Computed values

| crystal | system | functional | remark | ΔE_seg of the lowest-energy segregation site vs. the most stable bulk Mo site (negative = favourable) [eV] |
|---|---|---|---|---|
| Ag in the Σ11 (332) symmetric grain boundary with a [11̄0] tilt axis in bcc Mo | 1.07 at/nm² of solute | r²SCAN | this method missed its lab check | -1.02 |